First-principles data

r²SCAN gives magnesium germanium nitride (MgGeN₂) [P3m1] a frequency of the lowest Γ-point optical mode (negative values denote imaginary frequencies) of 165.8 1/cm. GGA-PBEsol predicts that CoRuCu₄ [P4/mmm] has a net magnetic moment μ of 0.5 μB per atom. SevenNet-l3i5 (machine-learned potential) predicts that ThPd2Si2 [I4/mmm] (+2.4% biaxial strain in the (001) plane, other dimensions held) (remark: without LO-TO splitting) has a top zone-centre optical mode of 378 1/cm. GGA-PBE gives SnSi₅ [P31m] (remark: doubtful: the gap is so narrow that the bands may be inverted) a directionally averaged hole effective mass (harmonic mean) of 0.207 m₀.